compound; symmetry; method; formation energy from the elements [eV atom⁻¹]
BaBeI4; P4/nbm; r²SCAN+rVV10; -1.31
MgAl3TiN5; P3m1; HSE06; -1.39
AgCl3Co; R-3c; r2SCAN; -0.83
F2Fe2O8PbV2; C2/m; r²SCAN+U; -2.15
Ag3CuF6; R-3; r²SCAN+rVV10; -1.46
LiO8ScTi3; R3m; r2SCAN; -3.22
EuLiSb; P63/mmc; r2SCAN; -1.10
BF2H2KO2; Fdd2; r²SCAN+rVV10; -2.26
C2EuO6Sr; P3m1; r²SCAN+rVV10; -2.44
FeNa4O5; P4/n; r²SCAN+U; -1.44
GaLi4SiY2; Pmma; PBE; -0.37
FMnO3Ta; Cc; HSE06; -2.78